PbRu2Cr in R-3m, lattice fixed to that of CrRu2Sn by WC => electronic density of states near the Fermi level (within about 0.4 eV) 0.475 states/eV per atom, highest spin magnetic moment among all atomic sites 2.329 μB
perovskite RuYO3 by GGA-PBEsol (remark: without LO-TO splitting) => top zone-centre optical mode 589 cm-1
Ga3InTe2S2 in P3m1 by r²SCAN => hole effective mass (harmonic mean over directions) 0.288 m0
Pt2HfSe5Te in Cm by r2SCAN+SOC (remark: doubtful: it includes the strain energy of another functional's geometry) => formation energy from the elements -0.70 eV atom⁻¹
Sr2ScAg3 in P4/mmm by HSEsol => volume 25.4 Å³/atom
Cu7Ag in P4/mmm by HSE => formation energy from the elements 0.04 eV atom⁻¹
SnHgAg2STe3 in Cm by SG4 (remark: without LO-TO splitting) => top zone-centre optical mode 296 cm-1
ZnAgCd2 in P4mm, lattice fixed to that of Au2AgZn by HISS => electronic density of states near the Fermi level (within about 0.2 eV) 0.160 states/eV per atom
Zr2Ti2PbSn in I4mm by vdW-DF-C09 => electronic density of states near the Fermi level (within about 0.2 eV) 1.147 states/eV per atom
NbTi2Mo3 in Amm2 by HSE => formation energy from the elements 0.00 eV atom⁻¹
tetragonal lead titanate, +1% uniaxial deformation along [100] by GGA-PBEsol => E_strain 0.486 meV atom⁻¹, σ (uniaxial, tension positive) 1.278 GPa
CdBa2TeO6 in R-3 by GGA-PBEsol => lowest ω_opt(Γ) (< 0 if imaginary) 34.43 cm-1, average ε∞ 4.729, static refractive index n(0) averaged over directions 2.175
ordered GeS0.5Se1.5 in Cm, (001)-plane biaxial strain: -1.2% by r2SCAN+D3(BJ) => lowest ω_opt(Γ) (< 0 if imaginary) 56.83 cm-1
ordered MgS0.2Se0.8 in Immm by PBEsol+D3(BJ) (remark: doubtful) => electron effective mass m* 0.28 m0
LuBa2PO6 in Fm-3m, (001)-plane biaxial strain: -0.8% by optPBE-vdW => E_strain 1.726 meV atom⁻¹, mean in-plane stress σ∥ (positive = tensile) -2.389 GPa
chalcopyrite zinc silicon nitride, (110)-plane biaxial strain: +1% by r2SCAN+D3(BJ) => calculated direct band gap 3.838 eV